Computed values

Ge7C [No. 156] by GGA-PBEsol => calculated band gap 0.0 eV
MgCdZnS2O [No. 36] by HSE06@PBE => calculated band gap 2.1 eV
scheelite-type sodium perrhenate(001), 11.5 Å thick layer by optB88-vdW => calculated band gap 3.5 eV
WMo2Si6 [No. 21] by HSE06 hybrid DFT => calculated band gap 0.5 eV
CuI (copper(I) iodide) [No. 156], ultrathin sheet, 1-layer by HSE06 hybrid DFT => calculated band gap 3.4 eV; vs experiment: bulk CuI (F-43m): band gap = 3.0 eV (approximate)
In5GaAs6(010) [No. 8], 19.4 Å thick layer by GGA-PBE => calculated band gap 0.3 eV
HfTi2VO8 [No. 8] by WC => calculated band gap 0.5 eV
BaSc2B2O7 [No. 155] by optB88-vdW => calculated band gap 4.1 eV
YInSc2Al2N6 [No. 5] by GGA-PBE => calculated band gap 1.5 eV
GeSb2Se2Te2 [R3m] by LDA+SOC (remark: doubtful: the gap is so narrow that the bands may be crossed or inverted) => calculated band gap 0.1 eV
ordered Mg0.4Zn0.6Te(010) [No. 160], 8.7 Å thick layer by r2SCAN+D4 => calculated band gap 2.7 eV
CdBiS2Br [C2/m], (100) surface, 19.9 Å film by r2SCAN meta-GGA => calculated band gap 1.1 eV
RbAlF4 (rubidium tetrafluoroaluminate) [No. 127] by HSE06 hybrid DFT => calculated band gap 9.5 eV
InScAl2O6 [No. 8] by HSE06 hybrid DFT => calculated band gap 4.4 eV
monoclinic copper(II) fluoride(001), 7.0 Å thick layer by RPBE => calculated band gap 0.0 eV
BiSbTe3 [No. 8] by PBE0 => calculated band gap 1.0 eV
Sn2ZnO3 [No. 11] by HSE06@PBE => calculated band gap 1.3 eV
CoNiSi2 [Pmn21], (100) surface, 9.5 Å film by vdW-DF-C09 => calculated band gap 0.0 eV
ordered SnTe0.25S0.75Se [No. 156], ultrathin sheet, 1-layer by revPBE+D3(BJ) => calculated band gap 0.7 eV
Cs2LiAgCl4 [No. 99] by HSE06 hybrid DFT => calculated band gap 4.0 eV
InSb, (110) film, about 9 Å thick by HSE06@PBE => calculated band gap 1.2 eV
Sr (strontium), (10-10) slab, ~11 Å thick, outermost Sr replaced by Mg by HSE06 hybrid DFT => calculated band gap 0.0 eV
rutile hafnium oxide(001), 4.8 Å thick layer by revTPSS => calculated band gap 2.8 eV; vs experiment: HfO2 (phase not stated): band gap = 6.0 eV (gate dielectric)
ordered SrHf0.5Zr0.5O3 [No. 124] by B3LYP => calculated band gap 5.8 eV